First-principles data

HSE06 run on HfO2 in Pca21, In on Hf's site, charge +1, spin 1, about C1 symmetry, nucleus: Hf with 7 O at 2.04 to 2.21 Å, 2.18 Å from the atom with the most spin (remark: a lower, rearranged state exists; the electron may be partly the host's own) finished: Voronoi spin population of the atom = -0.016 electrons, s-orbital spin population in the atom's PAW sphere = -0.001 electrons, integrated p spin density inside the atomic PAW sphere = -0.001 electrons, d-projected spin magnetization within the atom's PAW sphere = -0.016 electrons
DD-PBE0 on HSE06 geometries run on 3C-SiC in F-43m, B on C's site next to P on Si's site, 3C polytype, charge +1, spin 1/2, about Cs symmetry, nucleus: Si with 3 C at 1.87 to 1.90 Å and 1 B at 2.01 Å, 2.01 Å from the atom with the most spin, mean of 2 alike (remark: probably depends on the cell's size) finished: Voronoi spin population of the atom = 0.063 electrons